Zr2InN(0001) (P6_3/mmc) grown on gallium oxide (0001) (R-3c) by r2SCAN+rVV10 (remark: this method failed a lab check: work of separation) -> ideal work of separation (W_sep) 2.30 J/m^2
scandium digermanide (010) (Cmcm)/calcium magnesium nitride (10-11) (P-3m1) Schottky contact by r2SCAN+rVV10 with HSE06 band edges (remark: this method failed a lab check: a barrier's change between two metals on one substrate) -> n-type SBH 2.52 eV, p-type SBH 0.784 eV
magnesium diboride (10-10) (P6/mmm) grown on zirconia(101) (P4_2/nmc) by r2SCAN+rVV10 (remark: this method failed a lab check: work of separation) -> ideal work of separation (W_sep) 2.12 J/m^2
potassium niobate/La0.5Y0.5ScO3 heterojunction (substrate: KNbO3(001)) by a dielectric-dependent hybrid + spin-orbit coupling -> hole barrier from KNbO3 into La0.5Y0.5ScO3 0.190 eV, calculated band gap of KNbO3 2.89 eV, calculated band gap of La0.5Y0.5ScO3 6.31 eV
P4/mmm FePd(101) on P63/mmc Ti(10-11) by r2SCAN+rVV10 -> shortest interatomic distance across the interface 2.42 angstrom
silver(100) (Fm-3m) grown on calcium stannate (01-12) (R-3), lattice match 2 by r2SCAN+rVV10 -> shortest interatomic distance across the interface 2.32 angstrom, interface dipole (ID) 0.595 eV
ScNiBi(110) (F-43m) grown on gallium phosphide (110) (F-43m) by r2SCAN+rVV10 -> ideal work of separation (W_sep) 1.43 J/m^2, shortest interatomic distance across the interface 2.24 angstrom, interface dipole (ID) -0.791 eV
TmIn3(100) (Pm-3m) grown on gadolinium indate (10-10) (P6_3cm) by r2SCAN+rVV10 -> shortest interatomic distance across the interface 2.10 angstrom, interface dipole (ID) 0.860 eV
lanthanum indate (100) (Pnma) grown on copper gallium diselenide (110) (I-42d) by r2SCAN+rVV10 -> ideal work of separation (W_sep) 1.10 J/m^2, shortest interatomic distance across the interface 1.89 angstrom, interface dipole (ID) -1.06 eV
lanthanum fluorosulfide (101) (P4/nmm) grown on cobalt sulfarsenide (010) (Pca2_1), lattice match 3 by r2SCAN+rVV10 -> ideal work of separation (W_sep) 1.09 J/m^2, shortest interatomic distance across the interface 2.30 angstrom, interface dipole (ID) -0.226 eV
tungsten(110) bonded to Ta-terminated Ta2AlC(0001) by r2SCAN+rVV10 -> separation work 6.06 J/m^2, Wad (capped at 2γ_metal) 6.06 J/m^2, angle of contact 56.6 deg, interface spacing 2.42 angstrom
P63/m LaBr3(10-10) on Fd-3m Si(111) by r2SCAN+rVV10 with HSE06 band edges -> hole barrier from LaBr3 into Si -2.53 eV, electron barrier from Si into LaBr3 0.758 eV
I41/amd ThCl4(001) on Pm-3m SrTiO3(100) by r2SCAN+rVV10 -> ideal work of separation (W_sep) 1.08 J/m^2, shortest interatomic distance across the interface 2.39 angstrom, interface dipole (ID) 1.61 eV
Sr0.5Pb0.5HfO3/KTa0.75Nb0.25O3 heterojunction (substrate: NdScO3(001)) by a dielectric-dependent hybrid + spin-orbit coupling (remark: this method failed a lab check: barrier for electrons) -> electron barrier from Sr0.5Pb0.5HfO3 into KTa0.75Nb0.25O3 -1.67 eV
P4/nmm SnO(001) on Pa-3 PtAs2(100) by r2SCAN+rVV10 -> ideal work of separation (W_sep) 0.701 J/m^2, shortest interatomic distance across the interface 2.57 angstrom, interface dipole (ID) -1.04 eV
ZrMo2(111) (Fd-3m) grown on Sb2Te2Se(0001) (R-3m) by r2SCAN+rVV10 (remark: this method failed a lab check: work of separation) -> ideal work of separation (W_sep) 2.81 J/m^2
MoSi2N4/tin diselenide bilayer by r2SCAN+rVV10 with HSE06 band edges -> electron barrier from SnSe2 into MoSi2N4 1.45 eV
AuCr/a-SiO2 stack by r2SCAN with HSE06 band edges (remark: a learned potential made the glass; doubtful) -> p-type SBH 4.91 eV
Ti-Nb-Ga compound Ti2NbGa [Cmcm], partner: TiN(001) by r2SCAN -> work of adhesion to the (001) face of TiN calculated with the r²SCAN meta-GGA 1.81 J/m^2, r2SCAN adhesion-to-cohesion ratio on the (001) surface of TiN 0.43, TiN(001) interface energy σ_int from r2SCAN DFT 1.80 J/m^2
platinum(110) (Fm-3m)/silver gallium selenide (101) (I-42d) Schottky contact, lattice match 3 by r2SCAN+rVV10 with HSE06 band edges (remark: this method failed a lab check: a barrier's change between two metals on one substrate) -> n-type SBH 0.567 eV, p-type SBH 0.822 eV
Ru3Os on amorphous HfO2 by r2SCAN with HSE06 band edges (remark: a learned potential made the glass; doubtful) -> p-type SBH 3.43 eV
ruthenium disulfide (100) (Pa-3) grown on silicon(110) (Fd-3m), lattice match 2 by r2SCAN+rVV10 -> ideal work of separation (W_sep) 2.16 J/m^2, shortest interatomic distance across the interface 2.20 angstrom, interface dipole (ID) -0.520 eV
iridium trifluoride (10-14) (R-3c) grown on germanium(110) (Fd-3m) by r2SCAN+rVV10 -> ideal work of separation (W_sep) 2.99 J/m^2, shortest interatomic distance across the interface 1.91 angstrom, interface dipole (ID) 2.95 eV
F-43m CuBr(110) on Pnma Ca3SiO(100) by r2SCAN+rVV10 with HSE06 band edges -> hole barrier from CuBr into Ca3SiO -1.15 eV, electron barrier from Ca3SiO into CuBr 0.481 eV